Simulation summary

crystal, case, theory, remark, result
hydroxylated (001) surface of monoclinic HfO₂ with 7.6 bridging OH groups per nm², "Cl atom (in Cl4Ta; bonded to Ta; one of 2 alike) of the adsorbed product of the step O-H* + TaCl5 → O-TaCl4* + HCl, adsorbed at an areal density of 0.95/nm²", PBEsol ΔSCF on r2SCAN+rVV10 geometries, not checked against measurements; the product may have lower forms, "core-level Cl 2p3/2 binding-energy shift (relative to Cl bonded to Ta in gaseous TaCl5, the mean over its unlike such atoms) -2.16 eV"
F–Si(100)(2×1) with one Si–F bond per dimer atom, "Cl atom (bonded to Si of the surface) of reacted AlCl3 (split into AlCl2F (with F from the slab, on F) and Cl (on Si)), adsorbed at an areal density of 0.85/nm²", r2SCAN ΔSCF on r2SCAN+rVV10 geometries, not checked against measurements; other products may be lower, core-level Cl 2p3/2 binding-energy shift (relative to Cl bonded to Al in gaseous AlCl3) -1.00 eV; initial-state part of the Cl 2p3/2 shift (relative to Cl bonded to Al in gaseous AlCl3) 1.32 eV; final-state (screening) part of the Cl 2p3/2 shift (relative to Cl bonded to Al in gaseous AlCl3) -2.32 eV